| compound | symmetry | theory | lattice constant a [Å] | lattice constant c [Å] |
|---|---|---|---|---|
| Y$_{6}$ZnTe$_{2}$ | P-62m, No. 189 | r²SCAN | 8.398 | 4.080 |